| formula | symmetry | theory | remark | bulk elastic modulus [GPa] | experiment |
|---|---|---|---|---|---|
| cubic PtTe2 | No. 227 | GGA-PBEsol | - | 32 | - |
| trigonal Cd7CaO8 | No. 156 | GGA-PBEsol | - | 96 | - |
| tetragonal SnMnN2 | No. 122 | PET-OMat-S (machine-learned potential) | not the ground state | 125 | - |
| tetragonal Al6NbTi | No. 123 | SevenNet-0 (machine-learned potential) | - | 112 | - |
| Na2ScSbS4 | P2/m | MACE-MPA-0 (machine-learned potential) | - | 44 | - |
| orthorhombic GeSSe | No. 24 | GGA-PBEsol | - | 20 | - |
| rhombohedral Al3GaHf2 | No. 166 | GGA-PBEsol | - | 125 | - |
| BaCaAuGa | R3m | PET-OMAD-S (machine-learned potential) | - | 27 | - |
| orthorhombic SiO2 | No. 33 | r²SCAN | - | 18 | SiO2 (phase not stated): bulk modulus 38 GPa (silica) |
| tetragonal Ag2PdZr | No. 139 | SevenNet-l3i5 (machine-learned potential) | - | 121 | - |
| monoclinic CuBeF4 | No. 14 | GGA-PBEsol | - | 80 | - |
| trigonal CoBaAsO6 | No. 149 | SOGGA | - | 110 | - |